First-principles data

## Sc3IrGa3 (C2/m), Hg substituting for Ga (next to 1 Ga and 3 Ir), 1 in 18
r2SCAN+SOC results
remark: doubtful: it includes the strain energy of another functional's geometry
substitution energy: 1.13 eV